Simulation summary

| Compound | Space group | Method | Remark | Polycrystalline transverse sound velocity [km/s] | Debye temperature from elastic constants [K] |
|---|---|---|---|---|---|
| Zn2C2P3N | Cc | PET-OMAD-S (machine-learned potential) | - | 2.217 | 272.0 |
| Hg4ZnCd5S6Te4 | Cm | Stillinger-Weber (force field) | - | 1.960 | 215.7 |
| NaB₆C | Amm2, No. 38 | PBEsol | - | 8.249 | 1349 |
| La₃Ba₃AsP₂Se₃ | Cm, No. 8 | MACE-MPA-0 (machine-learned potential) | - | 2.446 | 253.1 |
| Ag10Zn2AsP | I4/mmm | PET-OMat-S (machine-learned potential) | - | 1.490 | 189.8 |
| Al₂Si₂SO₅ | Cm, No. 8 | Hartree-Fock | - | 5.545 | 806.1 |
| Cd3HgSSe3 | Amm2 | PBEsol | - | 1.595 | 177.6 |
| Ta3VIr2Co4 | Amm2 | PET-OMat-S (machine-learned potential) | - | 2.507 | 349.6 |
| In₅PdY₂Dy | Amm2, No. 38 | MACE-MPA-0 (machine-learned potential) | - | 2.062 | 235.1 |
| Al₆Pt₂WNb₃ | R3m, No. 160 | r2SCAN | - | 3.669 | 486.8 |
| Ta6MoW4Co | Imm2 | r2SCAN | - | 2.463 | 323.5 |
| Cu₆NiCo | P3m1, No. 156 | PBEsol | - | 2.652 | 397.7 |
| Sc₄CSeS₂ | Cmmm, No. 65 | PET-MAD-S 1.6 (machine-learned potential) | - | 4.179 | 533.8 |
| ordered Pt₅In₂.₅Ga₀.₅ | P2/m, No. 10 | PET-OMat-S (machine-learned potential) | - | 1.715 | 223.8 |
| TaMoRh8 | Cmmm | PET-OMat-S (machine-learned potential) | - | 3.117 | 423.0 |
| Rh₄Nb₄AsP₃ | Pm, No. 6 | r2SCAN | - | 3.078 | 421.9 |
| V₃K₂RbCl₁₈ | Imm2, No. 44 | SevenNet-0 (machine-learned potential) | - | 1.037 | 110.8 |
| Ga₄InP₄As | R3m, No. 160 | PBEsol | - | 3.151 | 373.9 |
| Zr4Cu4Si3GeAs4 | I-42m | PET-OMat-S (machine-learned potential) | - | 3.223 | 419.7 |
| Ga₄PBi₂Sb | P4̄2m, No. 111 | PET-OMat-S (machine-learned potential) | - | 2.034 | 218.5 |
| Ta4TiPt3 | Cmmm | MACE-MPA-0 (machine-learned potential) | doubtful: it relaxed to a cell whose proportions differ from the given one's by over 8% | 1.711 | 226.1 |
| Hg₉BeMg₂S₆Te₆ | Cm, No. 8 | PET-OMat-S (machine-learned potential) | - | 1.470 | 158.2 |
| Ga₃Pt₂FeU₃ | P6̄, No. 174 | PET-OMat-S (machine-learned potential) | - | 1.975 | 248.9 |
| Al₂GaAs₂Sb | Imm2, No. 44 | PBEsol | - | 2.869 | 325.8 |